Simulation summary

Task: estimate the r2SCAN result for Sr₂N₃ in Cc, No. 9 (spin polarization neglected).
Answer: enthalpy of formation -0.6 eV per atom

Q: What does r2SCAN+rVV10 give for Cs₂CuHgCl₆ in P4₂/mnm, No. 136?
A: The bulk modulus is 22 GPa.